Simulation summary

HfN (Fm-3m), Rh migration by the vacancy mechanism, on Hf's site, paired with a vacancy of Hf by PBEsol on r²SCAN geometries (remark: not checked against measurements; activation energies built on it missed their lab check) → migration barrier (in all three dimensions) 2.83 eV, top of the highest hop in which the guest moves (above the lowest guest-vacancy pair) 0.97 eV
Ti2CN (I41/amd, tetragonal), vacancy-mediated migration of vanadium, ordered-alloy cell, substitutional defect at Ti as a complex with a Ti monovacancy by optB86b-vdW on r²SCAN geometries (remark: not checked against measurements; activation energies built on it missed their lab check) → migration barrier (in all three dimensions) 4.30 eV, top of the highest hop in which the guest moves (above the lowest guest-vacancy pair) 4.30 eV
trimolybdenum silicide (Pm-3n, cubic), Fe_{i} migration by PBEsol on r²SCAN geometries (remark: not checked against measurements) → migration barrier (in all three dimensions) 0.96 eV, solution energy at the highest saddle (against bulk Fe) 5.59 eV
gold (Fm-3m, cubic), vacancy-mediated migration of Hf, substitutional on the Au site, paired with V_Au by RPBE on r²SCAN geometries (remark: not checked against measurements) → migration barrier (in all three dimensions) 1.38 eV, top of the highest hop in which the guest moves (above the lowest guest-vacancy pair) 1.38 eV, solute-vacancy binding energy (positive if they attract) 0.07 eV